First-principles data

1. amorphous In-Ga oxide (In:Ga = 3:1), O atom (bonded to 3 In at 2.04 to 2.21 Å), defect-free, quenched sample 5: r2SCAN (remark: such values missed their lab check; a learned potential made the glass; the sign means little, as η is near 1) quadrupole coupling C_Q of ¹⁷O -4.34 MHz, field-gradient asymmetry η 0.90
2. rearranged form of amorphous InGaZnO4 with OH, then modified (added HCl: 3.4 per nm²), recoil ejection of ZnCl from the surface, kick along the outward normal to the group ZnCl as a whole, which has 2 Zn-O bonds to the surface and whose Zn lies 1.08 Å below the highest atom, 1.16 nm² cell at 0 K, one trajectory after a recoil of 5.227 eV, the departing fragment being the kicked atoms with any ligands that hung on them, less any that have broken away: r²SCAN molecular dynamics (remark: may be off, as the trajectory didn't conserve energy well; a learned potential made the glass) force pulling the departing fragment back (at 227.8 fs) 0.31 eV/Å